1. CaMg₃H₄N₄ (P2, No. 3): PBEsol (remark: doubtful: the cell and its end members may not have kept one structure) formation energy referenced to the Ama2 phases of MgHN and CaHN 50.67 meV/atom